{"formula": "BaNiO2 (barium nickel oxide)", "sg": "Cmcm", "case": "temperature: 300", "xc": "r2SCAN+U", "lattice thermal conductivity along c at 300 K by the Boltzmann equation in r2SCAN+U [W/(m K)]": 12.10}
{"formula": "SrCu10O6", "sg": "P21/c", "case": "temperature: 300", "xc": "r2SCAN+U", "lattice thermal conductivity along c at 300 K by the Boltzmann equation in r2SCAN+U [W/(m K)]": 0.96}
{"formula": "beryllium tungstate", "sg": "I4_1/amd", "case": "temperature: 300", "xc": "r2SCAN+U", "lattice thermal conductivity along c at 300 K by the Boltzmann equation in r2SCAN+U [W/(m K)]": 20.19}
{"formula": "high-pressure delta-vanadium pentoxide", "case": "temperature: 300", "xc": "r2SCAN+U", "lattice thermal conductivity along c at 300 K by the Boltzmann equation in r2SCAN+U [W/(m K)]": 5.99, "measured": "V2O5 (Pmmn): thermal conductivity = 4.4 W/(m K) (298 K)"}
{"formula": "LiAgCu2O4 (lithium silver copper oxide)", "sg": "C2/m", "case": "temperature: 300", "xc": "r2SCAN+U", "lattice thermal conductivity along c at 300 K by the Boltzmann equation in r2SCAN+U [W/(m K)]": 3.37}
{"formula": "Pb3Zn3W2O12 (lead zinc tungsten oxide)", "sg": "Ia-3d", "case": "temperature: 300", "xc": "r2SCAN+U", "lattice thermal conductivity along c at 300 K by the Boltzmann equation in r2SCAN+U [W/(m K)]": 1.09}
{"formula": "PtTiO4 (platinum titanium oxide)", "sg": "I4_1md", "case": "temperature: 300", "xc": "r2SCAN+U", "lattice thermal conductivity along c at 300 K by the Boltzmann equation in r2SCAN+U [W/(m K)]": 21.03}
{"formula": "CuBe2AlO4", "sg": "P-3m1", "case": "temperature: 300", "xc": "r2SCAN+U", "lattice thermal conductivity along c at 300 K by the Boltzmann equation in r2SCAN+U [W/(m K)]": 54.95}
{"formula": "BaCu2O4 (barium copper oxide)", "sg": "Cmmm", "case": "temperature: 300", "xc": "r2SCAN+U", "lattice thermal conductivity along c at 300 K by the Boltzmann equation in r2SCAN+U [W/(m K)]": 2.96}
{"formula": "CuTaO3 (copper tantalum oxide)", "sg": "R-3c", "case": "temperature: 300", "xc": "r2SCAN+U", "lattice thermal conductivity along c at 300 K by the Boltzmann equation in r2SCAN+U [W/(m K)]": 6.07}
{"formula": "V3Mg2Pb2TlO12", "sg": "I4_1/acd", "case": "temperature: 300", "xc": "r2SCAN+U", "lattice thermal conductivity along c at 300 K by the Boltzmann equation in r2SCAN+U [W/(m K)]": 0.76}
{"formula": "CuBe2CoO4", "sg": "R-3m", "case": "temperature: 300", "xc": "r2SCAN+U", "lattice thermal conductivity along c at 300 K by the Boltzmann equation in r2SCAN+U [W/(m K)]": 65.69}
{"formula": "Zn2W3O8 (zinc tungsten oxide)", "sg": "P6_3mc", "case": "temperature: 300", "xc": "r2SCAN+U", "lattice thermal conductivity along c at 300 K by the Boltzmann equation in r2SCAN+U [W/(m K)]": 6.80, "rise in the lattice thermal conductivity in r2SCAN+U at 300 K with one isotope of each element [%]": 1.8}
{"formula": "CsCu3O2", "sg": "P-3m1", "case": "temperature: 300", "xc": "r2SCAN+U", "lattice thermal conductivity along c at 300 K by the Boltzmann equation in r2SCAN+U [W/(m K)]": 0.50}
{"formula": "Ba10HgPtV6O24", "sg": "P3", "case": "temperature: 300", "xc": "r2SCAN+U", "lattice thermal conductivity along c at 300 K by the Boltzmann equation in r2SCAN+U [W/(m K)]": 0.69}
{"formula": "RaNiO3", "sg": "P63/mmc", "case": "temperature: 300", "xc": "r2SCAN+U", "lattice thermal conductivity along c at 300 K by the Boltzmann equation in r2SCAN+U [W/(m K)]": 55.28}
{"formula": "LiIrMo3O8 (lithium iridium molybdenum oxide)", "sg": "P6_3mc", "case": "temperature: 300", "xc": "r2SCAN+U", "lattice thermal conductivity along c at 300 K by the Boltzmann equation in r2SCAN+U [W/(m K)]": 20.03}
{"formula": "NaCuO2", "sg": "Cmcm", "case": "temperature: 300", "xc": "r2SCAN+U", "lattice thermal conductivity along c at 300 K by the Boltzmann equation in r2SCAN+U [W/(m K)]": 6.65}
{"formula": "ordered Na0.5Li0.5Ag3NiPdO6", "sg": "R3", "case": "temperature: 300", "xc": "r2SCAN+U", "lattice thermal conductivity along c at 300 K by the Boltzmann equation in r2SCAN+U [W/(m K)]": 14.33}